Computed values

At the r²SCAN-D4//ωB97X-D3(BJ) level, the gas-phase dissociative electron attachment e⁻ + CHF=CF → C2HF⁻ + F (parent molecule: 1,2-difluorovinyl radical) (remark: not checked against measurements) shows a reaction threshold energy from thermochemistry at 0 K of 2.72 eV. At the CCSD(T)//ωB97X-D3(BJ) level, the gas-phase ion-pair dissociation e⁻ + MoHF4 → MoF4⁺ + H⁻ + e⁻ (remark: not checked against measurements) shows a reaction threshold energy from thermochemistry at 0 K of 10.62 eV. According to B2GP-PLYP-D3(BJ)//ωB97X-D3(BJ), the gas-phase ion-pair formation e⁻ + WMe6 → WMe5⁺ + CH3⁻ + e⁻ (remark: not checked against measurements) has a reaction threshold energy from thermochemistry at 0 K of 8.06 eV. At the ωB97M-V//ωB97X-D3(BJ) level, the gas-phase dissociative ionization e⁻ + Sn(tBu)(NMe2)3 → Sn(NMe2)3 + tBu⁺ + 2 e⁻ (remark: not checked against measurements) shows a reaction threshold energy from thermochemistry at 0 K of 8.91 eV.